{"formula": "Co", "sg": "Fm-3m", "case": "(001) surface, 5.2 Å film", "xc": "PBE", "WF [eV]": 4.72, "experimental value": "Co (fcc, Fm-3m): work function = 5 eV"}
{"formula": "TiSiO4", "sg": "I-4m2", "case": "neutral Ti self-interstitial (Ti_i), under -1.5% of biaxial strain in the (001) plane (on the ordered crystal's own axes), 24-atom cell", "xc": "PBE+U", "total spin moment ms of the cell [μ_B]": 2, "largest local spin magnetic moment μ_spin [μ_B]": 2.110}
{"formula": "BiInSb2Te6", "sg": "Cm", "case": "sheet, 1 layer", "xc": "PBE+D3(BJ)", "computed E_gap [eV]": 0.39}
{"formula": "OsSbSe", "sg": "P21/c", "case": "(001) surface, 8.9 Å film", "xc": "HSE06", "computed E_gap [eV]": 0.00}
{"formula": "In2GaAs2Sb", "sg": "Cm", "case": "neutral Ga vacancy defect (v_Ga), 30-atom cell", "xc": "LDA", "remark": "doubtful", "total spin moment ms of the cell [μ_B]": 0.217, "largest local spin magnetic moment μ_spin [μ_B]": 0.069}
{"formula": "MoN(11-20) surface", "sg": "P6_3/mmc", "case": "5.7 Å film", "xc": "r2SCAN", "density of states within about 0.2 eV of the Fermi energy [states/eV per atom]": 0.497}
{"formula": "MoSeTe", "sg": "P6_3mc", "case": "ultrathin sheet, 2 layers", "xc": "PBE", "remark": "doubtful", "IP [eV]": 4.17}
{"formula": "Janus SnSSe", "sg": "P3m1", "case": "sheet, 2 layers", "xc": "PET-MAD-S 1.6+D3(BJ) (machine-learned potential)", "energy of cleavage [J/m2]": 0.31}
{"formula": "Cs2O(11-20) surface", "sg": "R-3m", "case": "4.3 Å film", "xc": "PBE+D3(BJ)", "remark": "doubtful: it includes the strain energy of another functional's geometry", "E_surf [J/m2]": 0.16}
{"formula": "α-WO3", "sg": "P4/nmm", "case": "Ta atom occupying a W lattice site (Ta_W), under -1% of biaxial strain in the (001) plane, 1 in 8", "xc": "SCAN", "remark": "doubtful: it includes the strain energy of another functional's geometry", "ΔE_sub [eV]": -0.72}
{"formula": "PtPdNi2SiGe3", "sg": "Pm", "xc": "MACE-MPA-0 (machine-learned potential)", "average volume per atom [Å3/atom]": 14.8}
{"formula": "AgCuIn4", "sg": "I422", "xc": "PBEsol", "density of states within about 0.4 eV of the Fermi energy [states/eV per atom]": 0.348}
{"formula": "Ag2SiTeO6", "sg": "R3", "case": "Bi atom occupying a Si lattice site (Bi_Si), 1 in 4", "xc": "LDA", "remark": "doubtful", "total spin moment ms of the cell [μ_B]": 0.919}
{"formula": "NbWMo(010) surface", "sg": "Fmm2", "case": "11.2 Å film", "xc": "LDA", "average nearest-neighbor distance ⟨dNN⟩ [Å]": 2.687, "height difference between the highest and lowest nuclei in the film [Å]": 9.011, "minimum interatomic distance [Å]": 2.651}
{"formula": "wurtzite MgSe", "xc": "rVV10", "remark": "doubtful: it includes the strain energy of another functional's geometry", "heat of formation [eV/atom]": -1.27, "experimental value": "MgSe (phase not stated): formation enthalpy = -272.9 kJ/mol"}
{"formula": "VOBr", "sg": "Pmmn", "case": "ultrathin sheet, 2 layers", "xc": "PBE+D3(BJ)", "net magnetic moment μ [μB/atom]": 0.67}